DFT results

- GeSc<sub>2</sub>Te<sub>4</sub> (100) in I-4m2, 5.9 Å thick film: GGA-PBEsol electron affinity 4.28 eV
- Pb<sub>2</sub>SeTe (010) in C2/m, 4.4 Å thick film: LDA electron affinity 3.75 eV
- Sr2SbBr in I41/amd, (001) surface, 10.0 Å film: GGA-PBEsol electron affinity 2.84 eV
- Li2PdI6, sheet: r2SCAN+rVV10 electron affinity 5.50 eV
- CdHg<sub>2</sub>ZnS<sub>4</sub> (100) in I-42m, 11.5 Å thick film: LDA electron affinity 5.46 eV
- Cd2Zn2S3Se in R3m, (11-20) surface, 8.0 Å film: HISS electron affinity 3.66 eV
- As<sub>2</sub>SSe<sub>2</sub> in R-3m, 2D slab, layer count 2: HSEsol electron affinity 4.47 eV
- SrS<sub>2</sub>O<sub>6</sub>, Cl replacing S (Cl<sub>S</sub>) in a sheet, x_Cl = 7.14%: HSE06 electron affinity 4.29 eV
- InSbGeTe<sub>4</sub> in R3m, 2D slab, layer count 2: r2SCAN+rVV10 (remark: doubtful) electron affinity 4.36 eV
- ScWN3 in P21/m, (001) surface, 7.5 Å film: MS2 electron affinity 3.17 eV
- SrI<sub>2</sub> (010) in Pbca, 7.6 Å thick film: PBEsol+D3(BJ) electron affinity 2.62 eV
- ZnHfN<sub>2</sub> (110) in I-42d, 9.9 Å thick film: GGA-PBEsol electron affinity 2.70 eV
- SiP in R3m, 2D slab, layer count 4: LDA (remark: doubtful) electron affinity 4.92 eV
- NaSrAs in F-43m, (110) surface, 15.1 Å film: r²SCAN electron affinity 2.41 eV
- YZnPS, As replacing S (As<sub>S</sub>) in a sheet, site fraction 1/8: HSE06 (remark: doubtful) electron affinity 5.65 eV
- HgNO<sub>3</sub>I in Pnma, 2D slab, 1 ML: HSEsol electron affinity 3.79 eV
- CdInPS (11-20) in R3m, 8.3 Å thick film: AM05 electron affinity 3.89 eV
- YInSe3 in P21/m, (100) surface, 20.9 Å film: r²SCAN electron affinity 3.87 eV
- Mo<sub>3</sub>S<sub>3</sub>SeTe<sub>2</sub> in Cm, 2D slab, 1 ML: vdW-DF3-opt1 (remark: doubtful) electron affinity 3.68 eV
- Zn<sub>2</sub>SiO<sub>4</sub> (100) in I-42m, 11.8 Å thick film: GGA-PBEsol electron affinity 5.42 eV
- CuV2O6 in P-1, (110) surface, 6.4 Å film: GGA-PBEsol electron affinity 6.74 eV
- Bi<sub>2</sub>Sb<sub>2</sub>S<sub>3</sub>Se<sub>3</sub>, 2D slab: HISS (remark: doubtful) electron affinity 4.24 eV
- Ga<sub>2</sub>Al<sub>3</sub>As<sub>4</sub>Sb (010) in Imm2, 4.1 Å thick film: HISS electron affinity 3.50 eV
- MgZn<sub>2</sub>O<sub>3</sub> (11-20) in P-3m1, 9.0 Å thick film: HSE06 electron affinity 3.51 eV
- InS, Ga replacing In (Ga<sub>In</sub>) in a sheet, site fraction 1/18: HSE06 electron affinity 4.18 eV
- CaAuBiSe<sub>3</sub> (001) in P2<sub>1</sub>/m, 9.5 Å thick film: HSE06 electron affinity 4.39 eV
- Rb<sub>2</sub>PdBr<sub>4</sub>Cl<sub>2</sub> (101) in I4/mmm, 5.9 Å thick film: r2SCAN+rVV10 electron affinity 5.34 eV
- TlF (010) in Pmmn, 13.3 Å thick film: HSE06 electron affinity 2.03 eV
- BaAlSnH in P3m1, (11-20) surface, 9.1 Å film: HISS electron affinity 3.19 eV
- BiSbSe<sub>2</sub>Te in R3m, 2D slab, layer count 2: rev-vdW-DF2 electron affinity 5.02 eV
- In2PAs in Cm, (010) surface, 10.6 Å film: GGA-PBEsol electron affinity 4.15 eV
- Cs<sub>2</sub>Po<sub>5</sub> (001) in C2/m, 5.3 Å thick film: GGA-PBEsol electron affinity 2.60 eV